Computed values

compound & space group & case & functional & remark & result \\
\hline
bare Pd(111) & - & Cl atom (in ClSi; bonded to Si) of reacted Si2Cl6 (split into Cl3Si (on Pd), 2 × Cl (on Pd) and ClSi (on Pd)), coverage 0.95 per nm² & RPBE ΔSCF on r²SCAN+rVV10 geometries & its lab check passed, but had no case like this; other products may be lower & Cl 2p3/2 core-level binding energy (CLBE, Fermi-level reference, aligned to one measured peak) 199.09 eV \\
surface reaction Si$_{3}$H$_{8}$* → SiH$_{3}$SiH$_{2}$SiH$_{2}$* + H* over IrSi(011), Si-terminated, axes b < a < c, with a preadsorbed F density of 5.1 per nm² & - & cell cross-section 1.57 nm^2 & r²SCAN+rVV10//rev-vdW-DF2 & not checked against measurements; an adsorbed state may be short-lived; it may split as it lands & reaction energy for separately adsorbed reactants and products -1.80 eV \\
clean monoclinic HfO$_{2}$($\bar{1}$11) surface & - & recoil ejection of O from the surface, 1.31 nm² slab at 0 K, O launched at 13.7 eV along the outward normal from 1.94 Å below the top atom, 4 bonds to substrate Hf, single run & r²SCAN molecular dynamics & - & local magnetic moment in the atomic spheres of the O at 4.26 fs 0.00 μ_B; local magnetic moment in the atomic spheres of the O at 8.87 fs 0.00 μ_B; local magnetic moment in the atomic spheres of the O at 13.15 fs 0.00 μ_B; local magnetic moment in the atomic spheres of the O at 19.19 fs 0.77 μ_B; local magnetic moment in the atomic spheres of the O at 26.17 fs 0.89 μ_B; local magnetic moment in the atomic spheres of the O at 32.69 fs 0.96 μ_B \\
reaction AlH2(Cp)* → AlH2* + (Cp)* on Al/Cu-terminated η2-CuAl(001) (axes b < c < a) & - & - & harmonic transition-state theory on r²SCAN+rVV10//rev-vdW-DF2 & the same calculation in rev-vdW-DF2 missed its lab check on barriers; the saddle has no imaginary mode on a rigid slab & log₁₀ of the forward rate constant k$_{f}$ (s⁻¹) at 200 °C 5.6; log₁₀ of the forward rate constant k$_{f}$ (s⁻¹) at 300 °C 6.7; log₁₀ of the forward rate constant k$_{f}$ (s⁻¹) at 400 °C 7.5; log₁₀(k_−1/s⁻¹), reverse step, per site with θ = 1 for each reacting adsorbate, T = 300 °C 6.4; log₁₀ of the surface reaction probability per collision from the gas phase at 300 °C 0.0 \\
Al at the symmetric Σ9 (114)[1$\bar{1}$0] tilt GB in Ir (fcc) & - & dopant on Ir site, 0.8 dopant atoms/nm² & r²SCAN + Landauer transport & this method missed its lab check on pure metals' clean boundaries; a lower structure may exist; may not be converged & excess specific resistance relative to the clean boundary 0.027 fΩ m²; area-specific resistance 0.577 fΩ m²; average reflection probability R 54.1 %; Landauer G/A 0.9374 ×10¹⁵ S/m² \\
amorphous SiO$_{2}$ surface with 4.1 OH groups per nm² & - & band of the Si-O stretch of O bonded to Hf and Si (the lower in wavenumber of 2 such; one mode per cell) at the reacting site after the step O-H* + O-Hf(OH)3* → (O)2Hf(OH)2* + H2O (earlier: HfCl4 binds at O-H and loses Cl as HCl, then H2O replaces the grafted group's Cl with OH, releasing HCl (three times)), supercell cross-section 1.5 nm² & rev-vdW-DF2 & such values missed their lab check in r2SCAN+rVV10; one small patch, and a learned potential made the glass; the product may have lower forms & harmonic wavenumber 959 cm^-1 \\
Si & Fd-3m & interstitial V at the 30° Shockley partial, Burgers vector 1/6⟨112⟩, line along ⟨110⟩, glide plane (111), core structure: glide set, with its core atoms paired along the line, one defect per 15.4 Å of line & r2SCAN & - & distance between V and its closest neighboring atom at the core, charge +1 2.53 Å; Loewdin partial charge of the vanadium atom at the dislocation core, for overall defect charge +1 0.69 e; Hirshfeld moment on the V atom at the dislocation core (q = +1) 2.85 μ_B; distance of the lowest-energy site from the dislocation core centre, charge state +1 1.5 Å; excess Voronoi volume, in the undecorated dislocation core, of the lowest-energy site for defect charge +1 1.7 % \\
bixbyite indium(III) oxide & - & Co atom occupying an In lattice site (CoIn), charge -1, spin 3/2, on the In site with 6 O at a mean 2.19 Å, about C2 symmetry, nucleus: In with 6 O at 2.15 to 2.24 Å, 3.32 Å from the atom with the most spin, mean of 2 alike & PBEsol on HSE06 geometries & the sign means little, as η is near 1 & C$_{Q}$(¹¹⁵In) -92.9 MHz \\
water-phase oxidation of Si-H in Si(NH$_{2}$)$_{3}$-H, a model cluster for hydrogen-rich nitride or for polysilazane, by H$_{2}$O$_{2}$ & - & alternative path (not the lowest found) via multi-step oxidation, 3 extra explicit waters, 1 M etchant & ωB97M-V/C-PCM//B3LYP-D4 & this method missed its lab check; the vibrations don't confirm a saddle; probably too high, as this functional overestimates saddles with a long O-O bond & Δ‡G at 25 °C (greatest increase from the reactants or any preceding local minimum) 94.5 kJ/mol \\
MoO$_{2}$Cl$_{2}$ adsorbate on Si-terminated Mo$_{3}$Si(110) bearing 11.8 O atoms nm⁻² & - & cell cross-section 1.35 nm^2 & RPBE//rev-vdW-DF2 & the same calculation in rev-vdW-DF2 missed its lab check on clean surfaces; the surface itself rearranges; the layer rearranges into a higher form than its reference, and a lower one may exist; it may split as it lands; the layer has a lower arrangement that the search missed & adsorption energy ΔE$_{ads}$ (exothermic negative) 0.61 eV; change in adsorbate binding energy from the clean surface (positive = weakened, negative = strengthened) 1.58 eV \\
aqueous cleavage of the Ge-O bond of GeH(GeH3)2-OH (a cluster model of germanium) by water & - & microsolvated by 3 additional waters, in pure water, associative channel & ωB97M-V/SMD//B3LYP-D4 & this method missed its lab check & relative electronic energy of the pre-reactive complex (separated reactants set to zero) -37.6 kJ/mol; TS1 electronic energy relative to infinitely separated reactants (Ge-O bond forming, 2 H transfers) 59.6 kJ/mol; electronic energy ΔE of the addition intermediate referenced to the free reactants 59.2 kJ/mol; electronic energy of the second transition state (Ge–O bond breaking with 2 hydrogen transfers) with respect to the isolated reactants 60.0 kJ/mol; electronic energy ΔE of the product complex referenced to the free reactants -37.3 kJ/mol \\
protonolysis channel of the gas-phase RhF$_{6}$ + CH$_{3}$CH(CH$_{3}$)OH reaction leading to Rh(CH$_{3}$CH(CH$_{3}$)O)F$_{5}$ + HF & - & - & ωB97X-D3(BJ) & spin-contaminated; a ground state's spin is unsure; a species has a lower, rearranged form & interatomic distance R(Rh-O) of the newly created bond in the first product 2.04 Å; Rh–O Mayer bond order in the first product (new bond) 0.51; q_Rh (Hirshfeld, product 1) 0.88 e \\